{"compound": "a-SiO2 with an OH site density of 4.1 sites/nm²", "system": "(2,4-dimethylpentadienyl)(ethylcyclopentadienyl)ruthenium adsorbed on a full inhibitor layer of trimethoxy(propyl)silane (bound by Si(nPr)(OMe)3 + H* → SiC5H13O2* + CH4O; 2.8 per nm²), less one molecule per cell,, 1.45 nm² periodic slab model", "method": "transition-state theory on rev-vdW-DF2//r2SCAN+rVV10", "remark": "not checked against measurements; one patch of a glass that a learned potential made; the slab has a lower form; with estimated vibrations", "Arrhenius activation energy for molecular desorption (250 °C) [eV]": 0.71, "log10 of the molecular desorption rate constant in s⁻¹ at 150 °C": 10.5, "log10 of the molecular desorption rate constant in s⁻¹ at 250 °C": 12.1}